{"compound": "CeNiScSe3", "space_group": "Cmcm", "method": "r2SCAN", "saturation magnetization [T]": 0.093, "spin polarization at the Fermi level [%]": 64}
{"compound": "NiIr2Pt", "space_group": "Pmm2", "method": "r2SCAN", "saturation magnetization [T]": 0.15, "spin polarization at the Fermi level [%]": -5}
{"compound": "In1 Ni4 Se8", "space_group": "No. 216", "method": "r2SCAN", "saturation magnetization [T]": 0.12, "spin polarization at the Fermi level [%]": 71}
{"compound": "Ce1 K3 Np2 Se6", "space_group": "No. 12", "method": "r²SCAN+rVV10", "saturation magnetization [T]": 0.29}